zincblende AlP
functional: SCAN
CBM effective mass: 0.32 m₀

Co3NiHf8 (P4/mmm)
functional: DFT-PBEsol
E_f: -0.27 eV/atom